Calculated properties

wurtzite AlN co-doped with Li (4.17% of cation sites) and P (4.17% of cation sites), stress-free, Al44Li2P2N48 SQS supercell, one configuration | r2SCAN+rVV10 | average bond distance of Al to its bonded neighbors: 1.882 Å